Simulation summary

Compound, System, Theory, Effective coordination number (ECN) of Ce, Average bond length lav of Ce [angstrom], Effective coordination number (ECN) of Hf, Average bond length lav of Hf [angstrom], Effective coordination number (ECN) of Zr, Average bond length lav of Zr [angstrom]
"cerium-doped Hf0.5Zr0.5O2 in the polar Pca2_1 phase, Ce on 6.25% of cation sites", "(111) film, -3% epitaxial strain, one Hf15Zr15Ce2O64 SQS supercell", r²SCAN+rVV10, 6.7, 2.245, 6.7, 2.112, 6.8, 2.125